DFT results

| Compound | Symmetry | System | Functional | Remark | Result |
|---|---|---|---|---|---|
| ordered Hf0.5Zr0.5O2 | Pc, #7 | substitutional Sb impurity at the Hf site, polar orthorhombic phase, Hf and Zr in alternate (001) planes, charge +1, atom: Zr with 7 O at 2.02 to 2.32 Å, 3.5 Å from the defect | r2SCAN ΔSCF | such values missed their lab check, which had only other elements | Zr 3d core-level shift (CLS) referenced to the ideal bulk crystal 0.23 eV; Zr 3d BE shift due to initial-state effects, relative to the perfect lattice 0.23 eV; final-state relaxation contribution to the Zr 3d BE shift from the perfect-lattice value 0.00 eV |
| monoclinic ZrO2 | P21/c, #14 | defect pair of a substitutional Ga impurity at the Zr site and an O vacancy, charge -1, on the O site with 3 Zr at 2.05 to 2.16 Å, atom: Zr with 6 O at 2.00 to 2.26 Å, 2.2 Å from the defect | PBEsol ΔSCF on r2SCAN geometries | such values missed their lab check, which had only other elements | Zr 3d core-level shift (CLS) referenced to the ideal bulk crystal -0.41 eV |